First-principles data

| Crystal | Case | Method | Remark | Hf 4f7/2 core-level shift with respect to the substrate line [eV] | Initial-state part of BE(Hf 4f7/2) − BE(substrate Hf 4f7/2) [eV] | Final-state contribution to the Hf 4f7/2 core-level shift relative to the substrate peak [eV] |
|---|---|---|---|---|---|---|
| fluorinated monoclinic HfO2(-111), with 18.3 F per nm² | surface Hf atom (bonded to 3 O and 4 F, and to O of the adsorbate; 2.1 Å below the adsorbate-free surface's top heavy atom) beside intact adsorbed CF3COOH, coverage 0.76 per nm² | r2SCAN ΔSCF on r2SCAN+rVV10 geometries | its lab check passed, but had no case like this; the surface is metastable, as it has a lower form; a bond of the surface opens; less sure for a transition metal in a compound | 1.08 | 0.83 | 0.25 |